First-principles data

Q: What does HSE06 on r²SCAN geometries give for an In atom (bonded to 5 O at 2.10 to 2.28 Å) in a-In–Ga–Zn–O with cation ratio In:Ga:Zn = 10:1:1 (sample 5, generated by quenching, no defect introduced) (remark: such values missed their lab check, which had only other elements; a learned potential made the glass)?
A: The ¹¹⁵In NQCC (C_Q) is 223 MHz.

Task: estimate the r²SCAN result for an In atom (bonded to 5 O at 2.04 to 2.31 Å) in amorphous oxide of In and Zn in the atomic ratio 5:1 (sample 7, generated by quenching, no defect introduced) (remark: such values missed their lab check, which had only other elements; a learned potential made the glass).
Answer: ¹¹⁵In NQCC (C_Q) -266 MHz and asymmetry parameter of the nuclear quadrupole interaction 0.62

Q: What does LAK on r²SCAN geometries give for an In atom (bonded to 6 O; 3.45 Å from the defect) at interstitial H (charge -1; as H on metal; nearest metals Ga at 1.6 Å, In at 2.1 Å, In at 2.6 Å, In at 3.2 Å and In at 3.5 Å) in amorphous oxide of In and Ga in the atomic ratio 2:1 (remark: such values missed their lab check, which had only other elements; a learned potential made the glass; usually not the lowest form at this charge)?
A: The ¹¹⁵In NQCC (C_Q) is 197 MHz.

Task: estimate the HSE06 on r²SCAN geometries result for an In atom (bonded to 6 O; 3.56 Å from the defect) at interstitial H (charge +1; as a hydroxyl; nearest metals Ga at 2.6 Å, In at 2.7 Å, In at 2.7 Å, Ga at 3.0 Å and Zn at 3.4 Å) in amorphous InGaZnO4 (remark: such values missed their lab check, which had only other elements; a learned potential made the glass; includes a lasting rearrangement of the glass).
Answer: ¹¹⁵In NQCC (C_Q) 86 MHz

Task: estimate the LAK on r²SCAN geometries result for an In atom (with a share of the trapped electrons; neighbours O at 2.10, 2.16, 2.17, 2.23 and 2.36 Å; nearest metal In at 3.21 Å; 2.29 Å from the defect) at an O vacancy (charge 0; the missing O was bonded to 4 In; nearest metals In at 1.7 Å, In at 2.3 Å, In at 2.6 Å, In at 2.7 Å and Ga at 2.9 Å) in amorphous oxide of In and Ga in the atomic ratio 3:1 (remark: such values missed their lab check, which had only other elements; a learned potential made the glass; it may ionize in a larger cell).
Answer: ¹¹⁵In NQCC (C_Q) -219 MHz and asymmetry parameter of the nuclear quadrupole interaction 0.72

Task: estimate the HSE06 on r²SCAN geometries result for an In atom (bonded to 6 O; 3.90 Å from the defect) at an O vacancy with one H 2.4 Å away (charge -1; as H on metal; the missing O was bonded to 1 In and 2 Ga; the metals nearest to the vacant site are Ga at 1.3 Å, In at 1.9 Å, Ga at 2.2 Å, Ga at 3.6 Å and In at 3.6 Å) in amorphous In-Ga oxide (In:Ga = 1:1) (remark: such values missed their lab check, which had only other elements; a learned potential made the glass; metals trap two of the electrons, and in HSE06 such forms are almost never as stable as charge +1; the sign means little, as η is near 1).
Answer: ¹¹⁵In NQCC (C_Q) 179 MHz

Q: What does LAK on r²SCAN geometries give for an In atom (with a share of the trapped electrons; neighbours O at 2.16, 2.17, 2.28 and 2.33 Å; nearest metal In at 2.86 Å; 1.6 Å from the defect) at an O vacancy with one H 2.8 Å away (charge -1; as H on metal; the missing O was bonded to 3 In; the metals nearest to the vacant site are In at 1.6 Å, In at 1.8 Å, In at 2.3 Å, In at 3.2 Å and Ga at 3.6 Å) in a-In–Ga–Zn–O with cation ratio In:Ga:Zn = 3:1:1 (remark: such values missed their lab check, which had only other elements; a learned potential made the glass; it may ionize in a larger cell; metals trap two of the electrons, and in HSE06 such forms are almost never as stable as charge +1; the sign means little, as η is near 1)?
A: The ¹¹⁵In NQCC (C_Q) is -164 MHz and the asymmetry parameter of the nuclear quadrupole interaction is 0.98.

Task: estimate the HSE06 on r²SCAN geometries result for an In atom (bonded to 6 O at 2.07 to 2.62 Å) in amorphous oxide of In and Zn in the atomic ratio 1:1 (sample 7, generated by quenching, no defect introduced) (remark: such values missed their lab check, which had only other elements; a learned potential made the glass).
Answer: ¹¹⁵In NQCC (C_Q) 293 MHz